With ωB97M-V/SMD//B3LYP-D4 with no outer waters, we obtain for [TeO2F2(OH)2]²⁻ in aqueous solution (singlet state, octahedral geometry) a Wiberg bond index (WBI) between Te and F of 0.37, a lowest Wiberg bond index (WBI) among the tellurium–oxo bonds of 0.91, a largest Wiberg index of the Te–oxido bonds of 0.92 and a tellurium–hydroxo Wiberg bond order (WBO) of 0.53.